GGA-PBEsol predicts that SrLaAsS (R3m, No. 160) (+3.6% shear strain between [11-20] and [0001]) has a strain energy of 4.984 meV atom⁻¹ and a τ<sub>shear</sub> of 1.591 GPa.

HSE predicts that Be<sub>3</sub>ZnSe<sub>4</sub> (P-43m, No. 215) (at 5 GPa) (remark: without LO-TO splitting) has a highest Γ-point phonon frequency of 595 1/cm.